ordered In0.2Al0.8As [P21, #4] by r2SCAN+rVV10 with the gap of HSE06, with independent particles → highest principal long-wave refractive index 2.95, energy of the single oscillator that stands for its dispersion 4.8 eV
Al1 Ca2 Lu1 O18 Sn5 Sr3 [P21/m, #11] by r2SCAN with the gap of HSE06, with independent particles → highest principal long-wave refractive index 1.95, energy of the single oscillator that stands for its dispersion 10.3 eV
InS [Pnnm] by r2SCAN with the gap of HSE06, with independent particles → highest principal long-wave refractive index 2.95, energy of the single oscillator that stands for its dispersion 4.3 eV
1T-stannic selenide [P-3m1, #164] by r2SCAN with the gap of HSE06, with independent particles → highest principal long-wave refractive index 3.20, energy of the single oscillator that stands for its dispersion 3.7 eV
Ag1 Ga1 P2 S6 [P-31c, #163] by r2SCAN with the gap of HSE06, with independent particles → highest principal long-wave refractive index 2.75, energy of the single oscillator that stands for its dispersion 5.6 eV
Ga2Al4Sb3As3 [I-42d] by r2SCAN+rVV10 with the gap of HSE06, with independent particles → highest principal long-wave refractive index 3.17, energy of the single oscillator that stands for its dispersion 4.2 eV
WS2 [P63/mmc] by r2SCAN with the gap of HSE06, with independent particles → highest principal long-wave refractive index 3.57, energy of the single oscillator that stands for its dispersion 4.4 eV
rhombohedral BiAlO3, gap: HSE06 by r2SCAN with the gap of HSE06, with independent particles → highest principal long-wave refractive index 2.30, energy of the single oscillator that stands for its dispersion 7.6 eV
Be1 In2 S4 [Fd-3m, #227] by r2SCAN with the gap of HSE06, with independent particles → highest principal long-wave refractive index 2.50, energy of the single oscillator that stands for its dispersion 6.5 eV
lithium indium disulfide [I41/amd, #141] by r2SCAN with the gap of HSE06, with independent particles → highest principal long-wave refractive index 2.56, energy of the single oscillator that stands for its dispersion 5.8 eV
Lu2Mg2BeHfTi2O12 [I41/acd] by r2SCAN with the gap of HSE06, with independent particles → highest principal long-wave refractive index 2.01, energy of the single oscillator that stands for its dispersion 9.6 eV
MoO3 [Pbcn] by r2SCAN with the gap of HSE06, with independent particles → highest principal long-wave refractive index 2.37, energy of the single oscillator that stands for its dispersion 5.9 eV
As2 B6 P1 [Fddd, #70] by r2SCAN+rVV10 with the gap of HSE06, with independent particles → highest principal long-wave refractive index 3.28, energy of the single oscillator that stands for its dispersion 4.0 eV
Be2 Cd1 Te3 [Cc, #9] by r2SCAN+rVV10 with the gap of HSE06, with independent particles → highest principal long-wave refractive index 2.68, energy of the single oscillator that stands for its dispersion 5.5 eV
Hf3 O16 Si1 Zr4 [P-42m, #111] by r2SCAN with the gap of HSE06, with independent particles → highest principal long-wave refractive index 2.11, energy of the single oscillator that stands for its dispersion 10.4 eV
LaYMgSiO6 [P21] by r2SCAN with the gap of HSE06, with independent particles → highest principal long-wave refractive index 1.95, energy of the single oscillator that stands for its dispersion 11.5 eV
Li1 Lu1 Mo2 O8 [I-4, #82] by r2SCAN with the gap of HSE06, with independent particles → highest principal long-wave refractive index 2.16, energy of the single oscillator that stands for its dispersion 8.4 eV
Sr3Ca2YAlSn5O18 [P3] by r2SCAN with the gap of HSE06, with independent particles → highest principal long-wave refractive index 1.86, energy of the single oscillator that stands for its dispersion 10.3 eV
Lu3Ga2Al3O12 garnet by r2SCAN with the gap of HSE06, with independent particles → highest principal long-wave refractive index 1.85, energy of the single oscillator that stands for its dispersion 12.0 eV
Si7C9 [P3m1] by r2SCAN+rVV10 with the gap of HSE06, with independent particles → highest principal long-wave refractive index 2.56, energy of the single oscillator that stands for its dispersion 8.3 eV
Al2 Be1 O6 Sn1 [Pnma, #62] by r2SCAN with the gap of HSE06, with independent particles → highest principal long-wave refractive index 1.80, energy of the single oscillator that stands for its dispersion 12.6 eV
diindium pentatelluride(I) by r2SCAN+rVV10 with the gap of HSE06, with independent particles → highest principal long-wave refractive index 3.78, energy of the single oscillator that stands for its dispersion 2.9 eV
Cd1 Mg2 Te3 [Imm2, #44] by r2SCAN+rVV10 with the gap of HSE06, with independent particles → highest principal long-wave refractive index 2.40, energy of the single oscillator that stands for its dispersion 5.3 eV
Ca2 Hf2 O14 Sn3 Ti1 [Cc, #9] by r2SCAN with the gap of HSE06, with independent particles → highest principal long-wave refractive index 2.01, energy of the single oscillator that stands for its dispersion 9.6 eV
Y2ZrS5 [Pnma] by r2SCAN+rVV10 with the gap of HSE06, with independent particles → highest principal long-wave refractive index 2.86, energy of the single oscillator that stands for its dispersion 5.2 eV
Ga2 Ge1 O7 Sn1 [P-1, #2] by r2SCAN with the gap of HSE06, with independent particles → highest principal long-wave refractive index 1.95, energy of the single oscillator that stands for its dispersion 10.7 eV
scandium orthoaluminate perovskite by r2SCAN with the gap of HSE06, with independent particles → highest principal long-wave refractive index 1.95, energy of the single oscillator that stands for its dispersion 10.8 eV
wurtzite cadmium(II) selenide by r2SCAN+rVV10 with the gap of HSE06, with independent particles → highest principal long-wave refractive index 2.47, energy of the single oscillator that stands for its dispersion 4.6 eV
barium hexatitanate [P-1, #2] by r2SCAN with the gap of HSE06, with independent particles → highest principal long-wave refractive index 2.30, energy of the single oscillator that stands for its dispersion 7.4 eV
In1 Se3 Si1 [P-31m, #162] by r2SCAN+rVV10 with the gap of HSE06, with independent particles → highest principal long-wave refractive index 2.89, energy of the single oscillator that stands for its dispersion 4.7 eV
Be1 Ca1 O6 Ti2 [Pmc21, #26] by r2SCAN with the gap of HSE06, with independent particles → highest principal long-wave refractive index 2.18, energy of the single oscillator that stands for its dispersion 7.9 eV
1T-germanium disulphide [P-3m1, #164] by r2SCAN with the gap of HSE06, with independent particles → highest principal long-wave refractive index 2.94, energy of the single oscillator that stands for its dispersion 5.3 eV